DFT results

According to PBEsol ΔSCF on r2SCAN+rVV10 geometries, a surface Mg atom (bonded to 5 O, and to Cl of the adsorbate; level with the adsorbate-free surface's top heavy atom; one of 4 alike) beside intact adsorbed HfCl4 on clean MgO(100) surface (coverage 0.71 × 10¹⁴ cm⁻²) (remark: its lab check passed, but had no case like this; a bond of the surface opens) has an EB(Mg 2p3/2) − EB(substrate Mg 2p3/2) of 0.85 eV.